DFT results

PET-OMat-S (machine-learned potential) gives half-Heusler NbIrGe (remark: without LO-TO splitting) a highest Γ-point phonon frequency of 219 cm⁻¹.